Calculated properties

EV93 gives C22H8S6 (space group P-1) a theoretical VBM–CBM gap of 1.0 eV.

PBE0@PBE predicts that Y2HfO5 (space group Cmcm) (+2.4% isotropic strain within the (001) plane) has a theoretical VBM–CBM gap of 6.4 eV.

mBEEF predicts that Li8Ge (space group I4/mmm) has a theoretical VBM–CBM gap of 0.0 eV.

GGA-PBEsol gives MgGeS3 (space group C2/c) a theoretical VBM–CBM gap of 1.4 eV.

HSE predicts that PbAg2SnS4 (space group Imma) has a theoretical VBM–CBM gap of 0.0 eV.

HSE predicts that K3Mg2F7 (space group I4/mmm) (-2% isotropic strain within the (001) plane) has a theoretical VBM–CBM gap of 9.2 eV.

AM05 gives CsTe (space group P-62m) (at a pressure of 0.5 GPa) a theoretical VBM–CBM gap of 0.3 eV.

HSE gives BeMn3Te4 (space group P-4m2) (remark: not the ground state) a theoretical VBM–CBM gap of 1.5 eV.

HSE predicts that AgIn3Sb2Se2 (space group P-4m2) has a theoretical VBM–CBM gap of 0.2 eV.

HSE predicts that IrGe (space group C2/m) has a theoretical VBM–CBM gap of 0.0 eV. Measurements on IrGe (B13, MnP type, Pnma) find a band gap of 0 eV (a metal, no gap).

HSE gives Mg2AsBiO6 (space group R3) a theoretical VBM–CBM gap of 3.9 eV.

GGA-PBEsol gives CaMg5Se6 (space group C2/m) a theoretical VBM–CBM gap of 2.1 eV.

HSE06+D3 predicts that C16H11IO (space group P1) has a theoretical VBM–CBM gap of 3.0 eV.

HSE gives ZrPt3Se5Te3 (space group P3m1) (+0.75% shear strain between [11-20] and [1-100]) a theoretical VBM–CBM gap of 0.0 eV.

HSE predicts that Rh5Al3 (space group Cmmm) (-1% isotropic strain within the (010) plane) has a theoretical VBM–CBM gap of 0.0 eV.

HSE predicts that Co5In2Ni (space group R3m) (ε_biax = +2% in the (10-10) plane, all other strains zero) has a theoretical VBM–CBM gap of 0.0 eV.

GGA-PBEsol predicts that Pb2CdS2Se (space group C2) has a theoretical VBM–CBM gap of 0.3 eV.

HSE06+D3 predicts that CO2 (space group Pnma) has a theoretical VBM–CBM gap of 8.4 eV.

MVS predicts that Nd2MnReSn2 (space group P-4m2) (at 4.5 GPa) (remark: doubtful) has a theoretical VBM–CBM gap of 0.0 eV.

HISS predicts that Hf4VC2N3 (space group I4mm) has a theoretical VBM–CBM gap of 0.0 eV.

MGGAC predicts that Sr9Cd4Bi9 (space group Pbam) (-1% isotropic strain within the (010) plane) has a theoretical VBM–CBM gap of 0.0 eV.

GGA-PBEsol predicts that ordered PbZnS1.75Se0.25 (space group P3m1) has a theoretical VBM–CBM gap of 0.0 eV.

HSE predicts that WGe2 (space group I4/mmm) (+2.4% isotropic strain within the (110) plane) has a theoretical VBM–CBM gap of 0.0 eV.

PBEsol+SOC gives Fe3Pt (space group Immm) a theoretical VBM–CBM gap of 0.0 eV.

M06-SX predicts that Ag3NO3Se (space group R3c) (+1.5% uniaxial strain along [1-100]) has a theoretical VBM–CBM gap of 2.2 eV.

HSE predicts that ZrMoVN3 (space group Imm2) has a theoretical VBM–CBM gap of 0.0 eV.

GGA-PBEsol predicts that Cs3SO4H (space group P-43m) (constrained to the Cs3SO4F lattice) has a theoretical VBM–CBM gap of 2.5 eV.

HSE predicts that Hf2PdN (space group Cmcm) (ε_[100] = +2%, uniaxial) has a theoretical VBM–CBM gap of 0.0 eV.

HSE gives ZnTiCl6 (space group Fm-3m) a theoretical VBM–CBM gap of 2.9 eV.

r²SCAN gives Mn3Pt7 (space group C2/m) (ε_[010] = -2%, uniaxial) a theoretical VBM–CBM gap of 0.0 eV.

vdW-DF2 predicts that VCrO2 (space group R-3m) (uud state) has a theoretical VBM–CBM gap of 0.0 eV.

vdW-DF2 predicts that NaAlSiSe4 (space group I-4) has a theoretical VBM–CBM gap of 2.3 eV.